diffusion of tin along the Σ3 (111)[11̄0] symmetrical tilt grain boundary in face-centered cubic rhodium was studied in r2SCAN meta-GGA (remark: this method missed its lab check), where its segregation energy referenced to the solute's lowest-energy site in bulk Rh (negative values favor segregation) equals -0.04 eV.